Computed values

RPBE//rev-vdW-DF2 run on reaction Ir(CH3C(O)CC(CH3)O)(acac)2* → Ir(acac)2* + CH3C(O)CC(CH3)O* on Ir(111), acac: acetylacetonate finished: energy barrier for the surface reaction from the adsorbed initial state = 0.49 eV
a collision-limit estimate on CCSD(T)//PBE0-D3(BJ) run on gas-phase reaction AlCl2(OCH2CF3) → AlCl2 + OCH2CF3 (remark: not checked against measurements) finished: common logarithm of an upper bound on the high-pressure-limit rate constant in s⁻¹ at 200 °C = -35.0, common logarithm of an upper bound on the high-pressure-limit rate constant in s⁻¹ at 300 °C = -25.4, common logarithm of an upper bound on the high-pressure-limit rate constant in s⁻¹ at 400 °C = -18.7
scalar-relativistic CCSD(T) run on two-atom system of uncharged Zr and I in free space, lowest electronic state found, relative to the separated-atom limit (remark: not checked against measurements; less sure, as one determinant describes the pair poorly) finished: interaction energy at a separation of 1.3 Å = 85.75 eV, interaction energy at a separation of 2 Å = 2.553 eV, interaction energy at a separation of 2.2 Å = -1.213 eV, interaction energy at a separation of 2.4 Å = -2.819 eV
r2SCAN-D4/SMD//B3LYP-D4 run on formation of H2O and Ge(SiH3)3(OSiH3) from H2O2 and Ge(SiH3)4 in aqueous solution, undissociated species, c = 1 mol/L, pure H2O as implicit solvent only (remark: checked against only a few measurements) finished: ΔG_rxn at 25 °C = -389.4 kJ/mol